Computed values

At the DFT (r2SCAN) level, the (10-11) surface of Mo6Cr7 intermetallic (R-3m) (thickness t = 4.1 Å) (remark: doubtful) shows a density of electronic states g(E) within roughly 0.2 eV on either side of the Fermi level of 1.064 states/eV per atom, a spin polarization near the Fermi level of 24.77 % and a maximum atom-resolved spin moment of 3.447 μB.
At the BLYP level, ordered W1.5Mo0.5Cr (P4/mmm) shows a density of electronic states g(E) within roughly 0.2 eV on either side of the Fermi level of 0.558 states/eV per atom.
According to DFT (r2SCAN), a (100) film of Mg4CuZn intermetallic (~13 Å thick, outermost Mg replaced by Cd) has a density of electronic states g(E) within roughly 0.2 eV on either side of the Fermi level of 0.351 states/eV per atom.
According to DFT (PBEsol), a ScHf3C2S2(11-20) slab (P3m1) (thickness t = 5.0 Å) has a density of electronic states g(E) within roughly 0.2 eV on either side of the Fermi level of 0.746 states/eV per atom.
According to DFT (PBEsol), a Sc3Sb2S(11-20) slab (P-3m1) (thickness t = 5.9 Å) has a density of electronic states g(E) within roughly 0.2 eV on either side of the Fermi level of 0.506 states/eV per atom.
At the DFT (LDA) level, magnesium gallium arsenide (MgGaAs) (C2) shows a density of electronic states g(E) within roughly 0.2 eV on either side of the Fermi level of 0.028 states/eV per atom.
At the LDA (VWN) level, a TiPo(10-10) slab (P6_3/mmc) (thickness t = 12.9 Å) shows a density of electronic states g(E) within roughly 0.2 eV on either side of the Fermi level of 1.145 states/eV per atom.
According to r²SCAN+D3(BJ)-ATM, the (010) surface of TiNb2Mo3 (Cmm2) (6.8 Å film) has a density of electronic states g(E) within roughly 0.2 eV on either side of the Fermi level of 1.245 states/eV per atom.
According to r²SCAN+SOC, the (110) surface of LaYAgAl intermetallic (P4mm) (thickness t = 7.6 Å) has a density of electronic states g(E) within roughly 0.2 eV on either side of the Fermi level of 0.866 states/eV per atom.
At the BEEF-vdW level, the (100) surface of Ta2VRu5 (Pbam) (8.0 Å film) shows a density of electronic states g(E) within roughly 0.2 eV on either side of the Fermi level of 0.880 states/eV per atom.
According to optB86b-vdW, a (101) film of LaRu2Sb2 (about 8 Å thick (on the ordered crystal's own axes), with Bi for the outermost Sb) has a density of electronic states g(E) within roughly 0.2 eV on either side of the Fermi level of 0.750 states/eV per atom.
According to HSE03, the (101) surface of Zr4CoPt intermetallic (P4/mcc) (thickness t = 4.1 Å) has a density of electronic states g(E) within roughly 0.2 eV on either side of the Fermi level of 1.012 states/eV per atom.
At the HSEsol level, WRh3Al2 intermetallic (P4/mmm) shows a density of electronic states g(E) within roughly 0.2 eV on either side of the Fermi level of 0.181 states/eV per atom.
At the optB88-vdW level, the (101) surface of Hf4NbZn5 (P4/mmm) (6.5 Å film) shows a density of electronic states g(E) within roughly 0.2 eV on either side of the Fermi level of 1.077 states/eV per atom.
According to HSEsol, the (110) surface of Hf2Nb2Zn (I4/mmm) (9.4 Å film) has a density of electronic states g(E) within roughly 0.2 eV on either side of the Fermi level of 0.634 states/eV per atom.
At the DFT (r2SCAN) level, Zr2Co2Al intermetallic (P4/mbm) shows a density of electronic states g(E) within roughly 0.2 eV on either side of the Fermi level of 0.924 states/eV per atom.